First-principles data

Formula	Case	Functional	Remark	Result
SiO₂/Si₃N₄ interface	N atom (bonded to 3 Si at 1.69 to 1.80 Å; 2.8 Å from the defect's centre; 1.5 Å into the amorphous Si3N4 from the interface) at an N dangling bond (backed by two Si) with Se in place of the N (charge 0; 4.2 Å into the amorphous Si3N4 from the interface) in a stack	PBEsol ΔSCF on HSE06 geometries	atoms' shifts narrowly missed their lab check; one small model of the interface	core-level N 1s binding-energy shift (relative to the same atom without the defect) -0.25 eV; initial-state part of the N 1s shift (relative to the same atom without the defect) -0.12 eV; final-state (screening) part of the N 1s shift (relative to the same atom without the defect) -0.13 eV
β-trisilicon tetranitride	gold substitutional on silicon (Au_Si), charge -3, atom: N with 2 Si at 1.62 Å and 1 Au at 2.46 Å, 2.5 Å from the defect	PBEsol ΔSCF on r2SCAN geometries	such values missed their lab check	core-level N 1s binding-energy shift (relative to the same site in the perfect crystal) -3.53 eV; core-level N 1s binding-energy shift (relative to the mean over N's sites in the perfect crystal) -3.81 eV
F-terminated amorphous HfO₂ (6.7 F nm⁻²)	N atom (bonded to N and O) of intact adsorbed N2O, adsorption density 0.84 nm⁻²	PBEsol ΔSCF on r2SCAN+rVV10 geometries	not checked against measurements; one small patch, and a learned potential made the glass; the surface is metastable, as it has a lower form; less sure, as electrons probably drifted into a level that the hole pulls down	core-level N 1s binding-energy shift (relative to N bonded to N and O in gaseous N2O) -1.00 eV